Within r2SCAN+rVV10, a free-standing HfO2 slab (parent phase: monoclinic P21/c, orientation: (001), cation layers: 6) (2x1 cell, bare film, Zr-doped at 1 Hf sites, cell area 53 Å², dopants at the surface cation sites) (remark: not checked against measurements) is found to have a mean change on doping in the bond vectors of cation layer 1 (counted from the face near the dopants) of 0.02 Å, a mean change on doping in the bond vectors of cation layer 2 (counted from the face near the dopants) of 0.01 Å, a mean change on doping in the bond vectors of cation layer 3 (counted from the face near the dopants) of 0.00 Å, a mean change on doping in the bond vectors of cation layer 4 (counted from the face near the dopants) of 0.00 Å, a mean change on doping in the bond vectors of cation layer 5 (counted from the face near the dopants) of 0.00 Å and a mean change on doping in the bond vectors of cation layer 6 (counted from the face near the dopants) of 0.00 Å. Within r2SCAN+rVV10, a Pca2_1 HfO2 (100) slab in vacuum (6 cation layers) (1 Ca_Hf (top cation layer) + 1 V_O per 1×2 cell, cell area 51 Å², clean slab, polar axis ∥ [001]) (remark: not checked against measurements; the doped film is only metastable) is found to have a mean change on doping in the bond vectors of cation layer 1 (counted from the face near the dopants) of 0.73 Å, a mean change on doping in the bond vectors of cation layer 2 (counted from the face near the dopants) of 0.31 Å, a mean change on doping in the bond vectors of cation layer 3 (counted from the face near the dopants) of 0.10 Å, a mean change on doping in the bond vectors of cation layer 4 (counted from the face near the dopants) of 0.03 Å, a mean change on doping in the bond vectors of cation layer 5 (counted from the face near the dopants) of 0.02 Å and a mean change on doping in the bond vectors of cation layer 6 (counted from the face near the dopants) of 0.01 Å. Within r2SCAN+rVV10, a substrate-free ZrO2 film 6 cation layers thick, cut parallel to the (101) plane of the tetragonal P42/nmc crystal (indexed on a 3.6 × 3.6 × 5.2 Å cell, with 2 H2O taken up on each face, doped with 2 Al for Zr and 1 O vacancy per 45 Å² cell, dopants in the second cation layer) (remark: not checked against measurements; includes a lasting rearrangement of the host) is found to have a mean change on doping in the bond vectors of cation layer 1 (counted from the face near the dopants) of 0.93 Å, a mean change on doping in the bond vectors of cation layer 2 (counted from the face near the dopants) of 0.62 Å, a mean change on doping in the bond vectors of cation layer 3 (counted from the face near the dopants) of 0.15 Å, a mean change on doping in the bond vectors of cation layer 4 (counted from the face near the dopants) of 0.03 Å, a mean change on doping in the bond vectors of cation layer 5 (counted from the face near the dopants) of 0.02 Å and a mean change on doping in the bond vectors of cation layer 6 (counted from the face near the dopants) of 0.03 Å.